vdW-DF-cx run on AuCu4Sn (space group F-43m) finished: formation energy = 0.0 eV/atom
DFT-LDA run on CaRhAs (space group P-6m2) (remark: doubtful: it includes the strain energy of another functional's geometry) finished: formation energy = -0.8 eV/atom
hybrid DFT (HSE06) run on MgCdZnO3 (space group R3m) finished: formation energy = -1.7 eV/atom
hybrid DFT (HSE06) run on Ti4GaN2S (space group P-6m2) finished: formation energy = -1.5 eV/atom
PET-OMat-S (machine-learned potential) run on V3CrRu4 (space group Im-3m) finished: formation energy = -0.1 eV/atom
DFT-LDA run on Sc2S2Se (space group Immm) finished: formation energy = -2.0 eV/atom
DFT-LDA run on SbAsO4 (space group I4_1/a) finished: formation energy = -1.5 eV/atom
DFT-LDA run on BaPbTi3O8 (space group Cm) (remark: doubtful: it includes the strain energy of another functional's geometry) finished: formation energy = -3.1 eV/atom